Q: What does r2SCAN meta-GGA give for an O atom (bonded to 1 In, 1 Ga and 1 Zn; 2.45 Å from the defect) at interstitial H (charge -1; as H on metal; nearest metals Ga at 1.6 Å, Zn at 1.8 Å, Zn at 2.5 Å, Ga at 2.6 Å and Zn at 2.7 Å) in amorphous InGaZnO₄ cooled from the melt at 3 K/ps (remark: such values missed their lab check; a learned potential made the glass; usually not the lowest form at this charge)?
A: The C_Q(¹⁷O) is 5.63 MHz and the asymmetry parameter η of the electric field gradient tensor is 0.15.

Task: estimate the HSE06 on r2SCAN geometries result for an O atom (bonded to 1 In, 2 Ga and 1 Zn at 1.84 to 2.36 Å) in a-InGaZnO (In:Ga:Zn = 1:3:6) (quenched structure 2, no defects) (remark: such values missed their lab check; a learned potential made the glass).
Answer: C_Q(¹⁷O) 3.49 MHz

Q: What does LAK on r2SCAN geometries give for an O atom (bonded to 2 In, 1 Ga and 1 Zn at 2.03 to 2.13 Å) in a-InGaZnO (In:Ga:Zn = 2:2:1) (quenched structure 6, no defects) (remark: such values missed their lab check; a learned potential made the glass; the sign means little, as η is near 1)?
A: The C_Q(¹⁷O) is -2.35 MHz.

Q: What does r2SCAN meta-GGA give for an O atom (bonded to 2 In and 2 Zn; 3.56 Å from the defect) at interstitial H (charge +1; as a hydroxyl; nearest metals Zn at 2.1 Å, Zn at 2.4 Å, In at 2.6 Å, In at 2.7 Å and Zn at 2.7 Å) in amorphous indium zinc oxide with an atomic In:Zn ratio of 1:3 (remark: such values missed their lab check; a learned potential made the glass; includes a lasting rearrangement of the glass)?
A: The C_Q(¹⁷O) is 3.07 MHz and the asymmetry parameter η of the electric field gradient tensor is 0.33.

Q: What does LAK on r2SCAN geometries give for an O atom (bonded to 3 Ga and 1 Zn at 1.86 to 2.31 Å) in a-InGaZnO (In:Ga:Zn = 4:2:3) (quenched structure 6, no defects) (remark: such values missed their lab check; a learned potential made the glass)?
A: The C_Q(¹⁷O) is 2.62 MHz.

Task: estimate the r2SCAN with semicore states result for an O atom (bonded to 3 In at 2.02 to 2.08 Å) in amorphous indium gallium oxide with an atomic In:Ga ratio of 3:1 (quenched structure 1, no defects) (remark: such values missed their lab check; a learned potential made the glass).
Answer: C_Q(¹⁷O) 5.36 MHz

Task: estimate the LAK on r2SCAN geometries result for an O atom (bonded to 1 In, 1 Ga and 1 Zn; 2.99 Å from the defect) at interstitial H (charge +1; as a hydroxyl; nearest metals Ga at 2.4 Å, Ga at 2.4 Å, Ga at 2.7 Å, Ga at 2.8 Å and Ga at 3.2 Å) in amorphous In-Ga-Zn oxide (In:Ga:Zn = 1:2:1) (remark: such values missed their lab check; a learned potential made the glass; includes a lasting rearrangement of the glass).
Answer: C_Q(¹⁷O) 5.26 MHz

Q: What does HSE06 on r2SCAN geometries give for an O atom (bonded to 1 In and 3 Zn at 1.97 to 2.11 Å) in a-InGaZnO (In:Ga:Zn = 1:1:2) (quenched structure 3, no defects) (remark: such values missed their lab check; a learned potential made the glass)?
A: The C_Q(¹⁷O) is 3.31 MHz.

Q: What does LAK on r2SCAN geometries give for an O atom (bonded to 1 In, 1 Ga and 1 Zn; 1.83 Å from the defect) at interstitial H (charge -1; as a hydroxyl; nearest metals Ga at 2.5 Å, Zn at 2.5 Å, Ga at 2.6 Å, In at 3.0 Å and Zn at 3.4 Å) in amorphous In-Ga-Zn oxide (In:Ga:Zn = 1:3:2) (remark: such values missed their lab check; a learned potential made the glass; metals trap two of the electrons, and in HSE06 such forms are almost never as stable as charge +1)?
A: The C_Q(¹⁷O) is 3.56 MHz.

Task: estimate the r2SCAN meta-GGA result for an O atom (bonded to 1 In and 3 Zn; 3.64 Å from the defect) at an O vacancy (charge +2; the missing O was bonded to 2 In and 2 Zn; nearest metals In at 1.8 Å, Zn at 2.2 Å, Zn at 2.5 Å, In at 2.9 Å and Zn at 3.2 Å) in amorphous In-Zn oxide (In:Zn = 1:5) (remark: such values missed their lab check; a learned potential made the glass).
Answer: C_Q(¹⁷O) 2.68 MHz and asymmetry parameter η of the electric field gradient tensor 0.55

Q: What does HSE06 on r2SCAN geometries give for an O atom (bonded to 2 In and 1 Zn; to 3 In and 1 Zn without the defect; 2.17 Å from the defect) at an O vacancy (charge +2; the missing O was bonded to 3 In and 1 Zn; nearest metals Zn at 2.1 Å, In at 2.4 Å, In at 2.6 Å, In at 2.7 Å and Zn at 2.8 Å) in amorphous indium zinc oxide with an atomic In:Zn ratio of 1:1 (remark: such values missed their lab check; a learned potential made the glass)?
A: The C_Q(¹⁷O) is 5.78 MHz.

Task: estimate the r2SCAN meta-GGA result for an O atom (bonded to 4 In; 2.26 Å from the defect) at an O vacancy holding two H (charge +2; as one H on metal and a hydroxyl; the missing O was bonded to 4 In; nearest metals In at 2.1 Å, In at 2.2 Å, In at 2.3 Å, In at 2.3 Å and In at 3.4 Å) in a-InGaZnO (In:Ga:Zn = 10:1:1) (remark: such values missed their lab check; a learned potential made the glass).
Answer: C_Q(¹⁷O) 2.71 MHz and asymmetry parameter η of the electric field gradient tensor 0.66